Computed values

formula, system, theory, remark, mean initial-state O 1s binding-energy shift (relative to the same atoms without the defect) [eV]
InGaZnO4 in a low-density amorphous state at 5.24 g/cm³, "16 O atoms (those within 4 Å of the defect) at an O vacancy holding two H (charge 0; as two H on metals; the missing O was bonded to 2 In and 1 Ga; nearest metals Ga at 1.8 Å, In at 2.3 Å, In at 2.4 Å, Ga at 3.2 Å and Ga at 3.4 Å)", r2SCAN meta-GGA, not checked against measurements; a learned potential made the glass, 0.11